First-principles data

At the BEEF-vdW on rev-vdW-DF2 geometries level, an ordered monolayer of the phosphonic acid C12H27O3P (R-PO(OH)2 → RPO3* + H2, R = dodecyl) on pristine Rh(111) (4.6 molecules per nm², 2 per cell) (remark: this kind of calculation missed its lab check; such changes were mostly too negative) shows a change in work function on coating of -0.88 eV.
According to r2SCAN+rVV10 on rev-vdW-DF2 geometries, an ordered monolayer of the phosphonic acid C11H26NO3P (R-PO(OH)2 → RPO3H* + H*, R = 11-aminoundecyl, H* on a surface anion) on bare rutile TiO2(110) (3.49 molecules per nm², 2 per cell) (remark: this kind of calculation missed its lab check; sensitive to the slab's thickness; such changes were mostly too negative; protons moved, so the layer isn't quite the equation's product) has a change in work function on coating (the step in the vacuum level, with no band bending) of -2.33 eV.
At the BEEF-vdW on rev-vdW-DF2 geometries level, an ordered monolayer of the phosphonic acid C11H26NO3P (R-PO(OH)2 → RPO3H* + ½ H2, R = 11-aminoundecyl) on pristine Pt(111) (4.28 molecules per nm², 2 per cell) (remark: this kind of calculation missed its lab check; such changes were mostly too negative) shows a change in work function on coating of -2.66 eV.
At the rev-vdW-DF2 level, an ordered monolayer of the carboxylic acid C5H10O2 (R-COOH → RCOO* + ½ H2, R = butyl) on bare CoSi2(111), ending in a Si-Co-Si trilayer (5.47 molecules per nm², 2 per cell) (remark: this kind of calculation missed its lab check; such changes were mostly too negative; includes a rearrangement of the surface) shows a change in work function on coating of -3.03 eV.
At the r2SCAN+rVV10 on rev-vdW-DF2 geometries level, an ordered monolayer of C6H6O (R-OH → RO* + H*, R = phenyl, H* on a surface anion) on bare ZnO(10-10) in the wurtzite structure (3.98 molecules per nm², 2 per cell) (remark: this kind of calculation missed its lab check; such changes were mostly too negative) shows a change in work function on coating (the step in the vacuum level, with no band bending) of -0.04 eV.
At the r2SCAN+rVV10 on rev-vdW-DF2 geometries level, an ordered monolayer of the amine C18H39N (R-NH2 → RNH2*, R = octadecyl) on pristine Ti(0001) (4.49 molecules per nm², 1 per cell) (remark: this kind of calculation missed its lab check; r2SCAN+rVV10's magnetism here may be an artefact; such changes were mostly too negative; without spin, though the layer may be magnetic) shows a change in work function on coating of -2.95 eV.
At the rev-vdW-DF2 level, an ordered monolayer of the alkyne C12H5F17 (R-C≡CH → RCC* + ½ H2, R = 1H,1H,2H,2H-perfluorodecyl) on pristine Cu(100) (2.63 molecules per nm², 1 per cell) (remark: this kind of calculation missed its lab check; such changes were mostly too negative) shows a change in work function on coating of 0.16 eV.
At the rev-vdW-DF2 level, an ordered monolayer of the phosphonic acid C7H9O3P (R-PO(OH)2 → RPO3H* + ½ H2, R = benzyl) on pristine Al(111) (4.15 molecules per nm², 2 per cell) (remark: this kind of calculation missed its lab check; such changes were mostly too negative; a thicker slab binds a little more weakly) shows a change in work function on coating of -1.61 eV.